[r2SCAN+rVV10] Sr5PoSe4 (I4/m): volume = 32.2 Å³/atom
[r2SCAN meta-GGA] Sc4Ti2Ge3N3 (C2/c): volume = 14.4 Å³/atom
[r2SCAN+rVV10] CH3NH3F (R3m): volume = 8.1 Å³/atom
[r2SCAN meta-GGA] La3AgZn8 (R3m): volume = 19.8 Å³/atom
[r2SCAN meta-GGA] LuHSe (P-6m2): volume = 15.5 Å³/atom
[r2SCAN+rVV10] CdGaIBr4 (C2/m): volume = 40.0 Å³/atom
[r2SCAN+rVV10] Ag3NbF8 (C222): volume = 18.6 Å³/atom
[r2SCAN meta-GGA] La2InGe2 (P4/mbm): volume = 26.6 Å³/atom
[r2SCAN meta-GGA] CaMnAl11 (C2/m): volume = 17.0 Å³/atom
[r2SCAN meta-GGA] Sr5GaGe2 (I4/mcm): volume = 34.1 Å³/atom
[r2SCAN+rVV10] KCuAuBr6 (P1): volume = 31.3 Å³/atom
[r2SCAN meta-GGA] Ba8Ga10O5(BO3)12 (P-1): volume = 13.4 Å³/atom